First-principles data

monoclinic Al<sub>2</sub>InSb<sub>3</sub> (Cc), (010) surface, d<sub>slab</sub> = 20.0 Å / LDA (remark: doubtful: it includes the strain energy of another functional's geometry) / specific surface energy 0.62 J m⁻²